r2SCAN+rVV10 predicts that the reaction O-H* + SiH2(NEt2)2 → O-SiH2(NEt2)* + HNEt2 (SiH2(NEt2)2 = bis(diethylamino)silane) at a full inhibitor layer of (dimethylamino)trimethylsilane (bound by SiMe3(NMe2) + H* → SiC3H9* + C2H7N; 2.8 per nm²), less one molecule per cell, on amorphous SiO2 with 4.1 OH per nm² (1.45 nm² cell) (remark: one patch of a glass that a learned potential made; the slab has a lower form) has a TS bond length of the reacting H–N pair of 1.09 Å, a TS bond length of the reacting Si–O pair of 2.48 Å, a TS bond length of the reacting O–H pair of 1.51 Å and a TS bond length of the reacting Si–N pair of 1.88 Å. transition-state theory with Eckart tunneling on ωB97M-V//ωB97X-D3(BJ) predicts that the gas-phase ligand exchange Rh(CH2CHCH2)3 + AlCl3 → Rh(CH2CHCH2)2Cl + Al(CH2CHCH2)Cl2 (remark: not checked against measurements; in ωB97M-V at 300 °C it's limited by the products' separation, so only an upper bound; overstated, as the saddle lies below the reactants) has a log₁₀[k_∞(100 °C)/(cm³ molec⁻¹ s⁻¹)] of -20.3, a log₁₀[k_∞(200 °C)/(cm³ molec⁻¹ s⁻¹)] of -17.6, a log₁₀[k_∞(300 °C)/(cm³ molec⁻¹ s⁻¹)] of -15.8 and a log₁₀[k_∞(400 °C)/(cm³ molec⁻¹ s⁻¹)] of -14.6. r2SCAN+rVV10 gives a gain peak (mostly the symmetric C-H stretch of CH3 bonded to N) in the infrared difference spectrum (after less before, reacting groups only, field normal to the surface, 20 cm-1 line width) of the step Hf(NEtMe)4 → Hf(NEtMe)3* + NEtMe* on clean β-Si₃N₄(0001) surface (slab model with a cell area of 1.5 nm²) (remark: such values missed their lab check in r2SCAN+rVV10; the product may have lower forms) a harmonic normal-mode frequency of 2947 cm⁻¹. detailed balance with unit sticking on r2SCAN+rVV10//rev-vdW-DF2 gives Al(C2H5)Br2 adsorbed on Al-terminated Al3Ta(110) (remark: the same calculation in rev-vdW-DF2 missed its lab check on binding energies) a log10(k_d/s⁻¹) for desorption at 200 °C of -5.8, a log10(k_d/s⁻¹) for desorption at 300 °C of -1.8 and a log10(k_d/s⁻¹) for desorption at 400 °C of 1.1. RPBE//rev-vdW-DF2 gives the reaction CNC(CH3)NC* → CNC(CH2)NC* + H* on Rh(111) an activation energy (E_a) relative to the adsorbed reactant state of 1.97 eV. PBEsol (partly with r2SCAN force constants) + T-matrix and Boltzmann transport gives In incorporated on the Zr sublattice in monoclinic ZrO₂ in P2₁/c (q = -1, without phonon-carrier scattering, orientational average) (remark: the same calculation in r2SCAN missed its lab check on dopants that give free carriers; the defect's scattering is probably a little low; the host's anharmonic force constants fit less well than usual) a defect concentration at which κ_latt(300 K) is 10% below its defect-free value of 1.7e+20 per cm³. HISS predicts that near-interface B_Si in a-SiO₂/a-InGaZnO₄ (model 2) (3.0 Å deep in a-SiO₂, measured from interface 1) (remark: one site in one model; shallow levels aren't counted; includes a wider rearrangement of the stack) has a thermodynamically stable charge state with E_F at the valence band maximum of amorphous InGaZnO₄ of 1 e and a q(E_F = E_CBM), a-InGaZnO₄ of -1 e. PBE0-D3(BJ) predicts that gaseous InMe(NMe2)2 has an In-C bond length (central atom to ligand) of 2.141 Å, an In-N bond length (central atom to ligand) of 2.025 Å, an IAO partial charge of the central In atom of 1.00 e and a QTAIM atomic charge q(In) at the central atom of 1.46 e. RPBE//r2SCAN+rVV10 predicts that the etch step *NbOCl2 + *Cl → NbOCl3(g) (the Nb is an adatom, and takes Cl from the terrace) on Nb(110) bearing 3.3 terrace Cl per nm² (in-plane supercell area: 1.23 nm2) (remark: not checked against measurements) has a desorption energy of the volatile product of 2.18 eV and a desorption energy of the gas-phase product from its most stable adsorbed configuration found of 2.54 eV. transition-state theory on RPBE with r2SCAN+rVV10's prefactor gives a lone O ad-atom on Ta(110) (remark: the same calculation in r2SCAN+rVV10 missed its lab check on barriers) a single-path hopping rate in the most favorable direction at 25 °C of 180000 s⁻¹, a single-path hopping rate in the most favorable direction at 100 °C of 6e+06 s⁻¹, a single-path hopping rate in the most favorable direction at 250 °C of 3.4e+08 s⁻¹ and a single-path hopping rate in the most favorable direction at 400 °C of 3.1e+09 s⁻¹. r2SCAN with HSE06 band edges gives Al in an interstitial position in Si-I (best-case growth conditions for incorporation, μ_Al = 0 eV with the elemental standard state as zero) (remark: a lower state may be missing; not checked against measurements) a formation energy at the VBM for charge state +2 of 1.98 eV, a formation energy at the VBM for charge state +1 of 2.22 eV and a defect formation energy E^f for a mid-gap Fermi level of 2.79 eV. BEEF-vdW on rescaled rev-vdW-DF2 geometries gives Si-terminated MnP-type RhSi(011) with Ru substituted for one Rh atom 0.5 Å below the surface (indices refer to a cell with b < a < c) (remark: the same calculation in rev-vdW-DF2 missed its lab check on pure metals) an E_sub (Ru replacing Rh, solid Ru and Rh as references) of 0.80 eV and a segregation energy ΔE_seg referenced to a like site 3.3 Å beneath the surface (negative values favour this site) of 0.27 eV. ωB97M-V/SMD//B3LYP-D4 predicts that the aqueous oxidation of the Si-Si bond of SiH(OH)-Si on an edge of a ten-atom cage cut from silicon and capped with H, as on a (100) face (a cluster model of silicon) by peracetic acid (3 more waters included explicitly, 1 mol dm⁻³ etchant, oxidation proceeds stepwise) (remark: this method missed its lab check; a lower path may exist) has a Gibbs free energy barrier at 25 °C (largest rise from the reactants or any preceding minimum) of 78.5 kJ/mol, a log10(k_Eyring/s⁻¹) per bond at 25 °C with 1 mol/L etchant of -1.0 and a common logarithm of the per-bond second-order rate constant k_2 in L mol⁻¹ s⁻¹ (Eyring theory, 25 °C, infinite dilution) of -1.0. ωB97M-V//ωB97X-D3(BJ) gives the gas-phase dissociative electron attachment e⁻ + TeO2(OH)2 → TeO(OH)2⁻ + O (remark: not checked against measurements; unsure, as CCSD(T) disagrees) a thermodynamic threshold energy at 0 K of 0.85 eV. r2SCAN meta-GGA predicts that an O atom (bonded to 1 In, 1 Ga and 1 Zn; 3.99 Å from the defect) at an O vacancy holding two H (charge +2; as one H on metal and a hydroxyl; the missing O was bonded to 1 Ga and 3 Zn; nearest metals Zn at 1.8 Å, Zn at 1.9 Å, Zn at 2.1 Å, Ga at 2.4 Å and In at 3.4 Å) in a-In–Ga–Zn–O with cation ratio In:Ga:Zn = 1:2:1 (remark: such values missed their lab check; a learned potential made the glass) has a C_Q (e²qQ/h) of ¹⁷O of 4.12 MHz and an electric-field-gradient (EFG) asymmetry η of 0.63. PBE0-D3(BJ) gives the gas-phase reaction BH2(vinyl) → BH + C2H4 (remark: not checked against measurements) a heat of reaction at 298 K (ΔH, negative if exothermic) of 398.2 kJ/mol and an entropy of reaction, ΔS_rxn (T = 298 K, P = 1 bar) of 126 J/(mol K). ωB97M-V//ωB97X-D3(BJ) predicts that the gas-phase DEA channel CF₃SO₃H + e⁻ → SO₂(OH)⁻ + CF₃ (parent molecule: trifluoromethanesulfonic acid) (remark: not checked against measurements) has a thermodynamic threshold energy at 0 K of -0.35 eV. PBEsol ΔSCF on r2SCAN+rVV10 geometries gives an N atom (bonded to C and N, and to Hf of the surface) of intact adsorbed 1,2,4-triazole on amorphous HfO₂ with 6.7 OH groups/nm² (surface concentration Γ = 0.84 nm⁻²) (remark: its lab check passed, but had no case like this; one small patch, and a learned potential made the glass) a N 1s binding energy (referenced to the vacuum level of the adsorbate-free surface, calibrated to one measured line) of 405.17 eV. r2SCAN+rVV10 with PBEsol's Born charges and ε∞ predicts that an anatase TiO₂ supercell of 8 formula units with 2 Ti replaced by La and 1 O vacancy (energetically most favorable arrangement found, stress-free cell (P1), referred to ideal anatase axes with a ≤ b, mechanically clamped single-domain response at 0 K) (remark: this method missed its lab check; the anatase cell is probably only metastable; the anatase cell is partly reconstructed) has a directionally averaged static relative permittivity ε_r of 19.0, a static ε_r (E ∥ a) of 26.0, a zero-frequency dielectric constant for E ∥ b of 15.9 and a zero-frequency relative permittivity for E ∥ c of 15.2. B2GP-PLYP-D3(BJ)//ωB97X-D3(BJ) gives gaseous SeCl(NEtMe) (name: chloro(ethylmethylamido)selenium) (remark: not checked against measurements; the ion is at best metastable) an adiabatic ionisation energy of 8.01 eV. HSE06 on r2SCAN+rVV10 geometries predicts that nonpolar layered hexagonal Al₀.₇₅Sc₀.₂₅N in which the layers are held flat, calcium substitutes for 6.25% of the cations and 2.08% of the nitrogen sites are left empty to compensate (σ = 0, single SQS configuration, Al₃₃Sc₁₂Ca₃N₄₇) (remark: this method missed its lab check) has a calculated electronic band gap (counting any defect levels) of 2.41 eV. r2SCAN meta-GGA gives oxygen vacancy near the a-Al₂O₃/a-InGaZn₄O₇ interface (mixed Al/Zn coordination (2 Al, 2 Zn), 0.1 Å inside a-Al₂O₃ from interface 1) (remark: one site in one model; one charge is only metastable; a nearby site is lower; a lower state of another sort isn't counted; not converged with the cell's size; a lower structure may be missing; the same calculation in HSE06 missed its lab check) a defect level (+2/+1) above E_V of a-InGaZn₄O₇ of 2.27 eV and a defect level (+2/0) above E_V of a-InGaZn₄O₇ of 1.81 eV. r2SCAN+rVV10//rev-vdW-DF2 gives the H-elimination step cyclo[CH₂CH₂CH₂CHCH]* → cyclo[CH₂CH₂CHCHCH]* + H* on an Ru(0001) slab (remark: the same calculation in rev-vdW-DF2 missed its lab check) an activation energy (E_a) relative to the adsorbed reactant state of 0.23 eV and an E_TS − E(gas-phase reactant) of -1.62 eV. r2SCAN + Boltzmann transport with a constant mean free path gives SrPt2As2 in P21/c (r2SCAN structure, axes b < c < a) (remark: this method missed its lab check; a component's sign depends on the scattering that is assumed; the bands' parts of the mean Hall coefficient nearly cancel, so unequal scattering could change even its sign; so anisotropic that a polycrystal's value can lie far from the mean) a 295 K ordinary Hall coeff. (low field, avg. over directions, − for electrons, + for holes) of 0.571 ×10⁻¹⁰ m³/C.